Calculated properties

ordered In₀.₂₅Ga₀.₂₅Al₀.₅N (P6̄m2), at a pressure of 8 GPa by LDA -> electron band mass 0.20 m_0
FeNbO4 (Cmmm) by r²SCAN (remark: doubtful) -> electron band mass 2.49 m_0
AlB₇N₈ (Cm), at a pressure of 4 GPa by GLLB-SC -> electron band mass 1.51 m_0
cubic BaCl₂, [001] axis strained uniaxially by +1.5% by GGA-PBEsol (remark: doubtful) -> electron band mass 0.41 m_0
NaYC₂O₆ (C2), +1.6% axial strain along [100] at fixed cross-section by GGA-PBE (remark: doubtful) -> electron band mass 2.16 m_0
ordered Hf₀.₇₅Zr₀.₂₅O₂ (Pmm2), [001] axis strained uniaxially by -1% by LDA -> electron band mass 0.74 m_0
GaBP2 (R3m) by LDA (remark: doubtful: the gap is so narrow that the bands may be inverted) -> electron band mass 0.31 m_0
Cs₂AgBiF₆ (Fm3̄m) by LDA -> electron band mass 0.72 m_0